First-principles data

Crystal	Case	Functional	Remark	Mean cation Bader charge Q_B in cation layer 1 from the positively polarised surface [e]	Mean cation Bader charge Q_B in cation layer 2 from the positively polarised surface [e]	Mean cation Bader charge Q_B in cation layer 3 from the positively polarised surface [e]	Mean cation Bader charge Q_B in cation layer 4 from the positively polarised surface [e]	Mean cation Bader charge Q_B in cation layer 5 from the positively polarised surface [e]
unsupported r-HfO2(111) film (R3, 5 cation layers)	indexed on a 5.1 × 5.1 × 5.1 Å cell, with 2 × (O replaced by NH) on each face per 44 Å² cell, faces named by its polarization as cut	r2SCAN+rVV10	not checked against measurements; the film left that phase as it relaxed, and what it became depends on the search	2.62	2.68	2.68	2.68	2.62